First-principles data

hybrid DFT (HSE06) predicts that a Cl interstitial defect (Cl$_{\mathrm{i}}$) in carbon (C) (Fd$\bar{3}$m) (charge state -1) (remark: from a small supercell, whose images affect the defect strongly) has a distance from Cl to C (the nearest C) of 1.45 Å, a stretching force constant between Cl and C (the nearest C) of 64.4 eV/Å², a distance from Cl to C (the 2nd to 3rd nearest C) of 1.66 Å and a stretching force constant between Cl and C (the 2nd to 3rd nearest C) of 13.7 eV/Å².